DFT results

Cd2BeTe3 in Cc was studied in r²SCAN+rVV10, where its density equals 5.71 g/cm³, its energy above competing phases equals 17 meV/atom and its cohesive energy equals 2.82 eV/atom.
In2SiS5 in P-1 was studied in r²SCAN+rVV10, where its density equals 3.72 g/cm³, its energy above competing phases equals 59 meV/atom and its cohesive energy equals 3.89 eV/atom.
Within r2SCAN, MnOsIrSn in F-43m is found to have a density of 15.04 g/cm³, an energy above competing phases of 197 meV/atom, a cohesive energy of 5.50 eV/atom and a states at Fermi level of 0.44 per eV per atom.
Within r2SCAN, cubic antiperovskite Mn3CuN is found to have a density of 6.60 g/cm³, a cohesive energy of 4.00 eV/atom and a states at Fermi level of 0.288 per eV per atom.
Within r²SCAN+rVV10, BaMgCo4P4 in P4/mmm is found to have a density of 5.74 g/cm³, an energy above competing phases of 38 meV/atom, a cohesive energy of 4.54 eV/atom and a states at Fermi level of 0.44 per eV per atom.
Ta3Ni2Ga in C2/m was studied in r2SCAN, where its density equals 13.88 g/cm³, its energy above competing phases equals 5 meV/atom, its cohesive energy equals 6.33 eV/atom and its states at Fermi level equals 0.68 per eV per atom.
Within r²SCAN+U, AuCrTiMoO6 in Pmn2_1 is found to have a density of 6.06 g/cm³, an energy above competing phases of 147 meV/atom and a states at Fermi level of 0.02 per eV per atom.
La5CeTh9 in P3m1 was studied in r²SCAN+rVV10, where its density equals 10.06 g/cm³, its energy above competing phases equals 34 meV/atom, its cohesive energy equals 5.48 eV/atom and its states at Fermi level equals 1.38 per eV per atom.
Within r2SCAN, Sc2CoP in Amm2 is found to have a density of 4.46 g/cm³, an energy above competing phases of 36 meV/atom, a cohesive energy of 4.99 eV/atom and a states at Fermi level of 0.44 per eV per atom.
Within r2SCAN, TcAu2Tl5 in C2/m is found to have a density of 12.52 g/cm³, an energy above competing phases of 66 meV/atom, a cohesive energy of 2.92 eV/atom and a states at Fermi level of 0.50 per eV per atom.
Ni6GeSi in P4/mmm was studied in r2SCAN, where its density equals 8.78 g/cm³, its energy above competing phases equals 0 meV/atom, its cohesive energy equals 4.90 eV/atom and its states at Fermi level equals 0.49 per eV per atom.
Cr3CoB2 in Fmm2 (no spin) was studied in r2SCAN, where its density equals 7.30 g/cm³, its cohesive energy equals 4.78 eV/atom and its states at Fermi level equals 0.491 per eV per atom.
Zr3N4 in Pnma was studied in r2SCAN, where its density equals 6.12 g/cm³ and its cohesive energy equals 6.81 eV/atom. In the lab, Zr3N4 (phase not stated) shows a density of 5.9 g/cm³.
Within LAK, Zn3Al2Si3P8 in I-43m is found to have a density of 3.03 g/cm³ and an energy above competing phases of 60 meV/atom.
Ag2PdAl in P4mm was studied in r2SCAN, where its density equals 9.17 g/cm³, its energy above competing phases equals 27 meV/atom, its cohesive energy equals 3.79 eV/atom and its states at Fermi level equals 0.28 per eV per atom.
Within r2SCAN, NaFePd2 in P4/mmm is found to have a density of 8.04 g/cm³, an energy above competing phases of 163 meV/atom, a cohesive energy of 3.46 eV/atom and a states at Fermi level of 0.55 per eV per atom.